Computed values

[HSE06] ordered In0.5Ga1.5Al2NP3 in Cm: calculated band gap E_g = 0.00 eV